First-principles data

Task: estimate the DFT-r2SCAN result for Ca₂Au₄Al₃ [Cmce].
Answer: DOS at E_F with SOC 0.37 per eV per atom

Q: What does DFT-r2SCAN give for La₃PdPt₂ [R3̄c]?
A: The DOS at E_F with SOC is 0.57 per eV per atom.

Task: estimate the DFT-r2SCAN result for Hf₂GeSb₃ [P4̄m2].
Answer: DOS at E_F with SOC 0.29 per eV per atom

Task: estimate the DFT-r2SCAN result for TaW [Cmme].
Answer: DOS at E_F with SOC 0.72 per eV per atom and spin-orbit-corrected cohesive energy E_coh 7.60 eV atom⁻¹

Task: estimate the r2SCAN+rVV10 result for Sr₂Sn₂N [P2₁/m].
Answer: DOS at E_F with SOC 0.30 per eV per atom

Task: estimate the DFT-r2SCAN result for Sc2IrPd3Si4 [P-4m2].
Answer: DOS at E_F with SOC 0.39 per eV per atom

Task: estimate the DFT-r2SCAN result for ZrPdAuIn [F4̄3m].
Answer: DOS at E_F with SOC 0.41 per eV per atom

Task: estimate the DFT-r2SCAN result for HfTiSi [P-62m].
Answer: DOS at E_F with SOC 0.43 per eV per atom and spin-orbit-corrected cohesive energy E_coh 5.90 eV atom⁻¹